1. MoSSe, isolated sheet, 180°-twisted bilayer, Se-on-S stacking: HSE06 (remark: doubtful) CBM depth below vacuum 4.90 eV
2. BaSrTi2O6 (space group P4/mmm), 1 + 1 superlattice: GLLB-SC (remark: doubtful) hole conductivity effective mass (directional harmonic mean) 1.329 m₀
3. MnCoAs4 (space group P2/m): PBEsol near-Fermi-level density of states (DOS, window half-width ≈ 0.4 eV) 0.436 states/eV per atom, spin polarization near the Fermi level -42.09 %, largest on-site spin moment 0.619 μ_B
4. monoclinic LiGaSeS (space group P2/m), 1:1 superlattice: PBEsol avg. distance from S to its 6 NNs 2.608 Å, avg. distance from Se to its 6 NNs 2.605 Å
5. orthorhombic NbSiCSn (space group Pmn2_1): SCAN volume 15.8 Å^3/atom
6. BaSrZnMoO6 (space group F-43m), 1 + 1 superlattice: PBEsol (remark: doubtful) hole conductivity effective mass (directional harmonic mean) 0.691 m₀
7. rhombohedral LaLu2AlO6 (space group R3): SevenNet-0 (machine-learned potential) Hill shear modulus 60.32 GPa, VRH Young's modulus 159.8 GPa, second-order elastic constant C11 256.4 GPa, second-order elastic constant C12 130.8 GPa, second-order elastic constant C13 98.98 GPa, second-order elastic constant C33 210.3 GPa
8. ZrTiBr2, sheet: LDA (remark: doubtful) WF 4.42 eV
9. monoclinic TiTaWVC2 (space group Pm), 2:2 superlattice: PBE formation enthalpy -0.52 eV/atom
10. trigonal TaWCN (space group P3m1), 2:2 superlattice: SCAN near-Fermi-level density of states (DOS, window half-width ≈ 0.4 eV) 0.298 states/eV per atom
11. monoclinic InGaNAs (space group Pc), 2:2 superlattice: PBEsol near-Fermi-level density of states (DOS, window half-width ≈ 0.4 eV) 0.170 states/eV per atom
12. FeCoPt4Ni2 (space group Pmmm), 1 + 1 superlattice: PBEsol avg. distance from Co to its 12 NNs 2.639 Å
13. rhombohedral ordered Hf0.5Zr0.5H2 (space group R-3m): r2SCAN volume 8.9 Å^3/atom
14. tetragonal ordered BaTe0.5Se0.5 (space group P4/nmm), 2:2 superlattice: PBE (remark: doubtful) me* 0.32 m₀
15. monoclinic TaNb2N3 (space group Cm): PBE formation enthalpy -1.17 eV/atom
16. tetragonal Pr2TaSbTe2 (space group P-4m2), 1:1 superlattice: PET-OMat-S (machine-learned potential) (remark: doubtful: it relaxed to a cell whose proportions differ from the given one's by over 8%) Hill shear modulus 23.60 GPa, VRH Young's modulus 62.36 GPa, maximum zone-centre phonon frequency ω_max of the modelled cell 142.4 1/cm, νH 0.321, longitudinal sound velocity vl (polycrystalline) 3.382 km s⁻¹, transverse acoustic velocity vT in polycrystalline form 1.735 km s⁻¹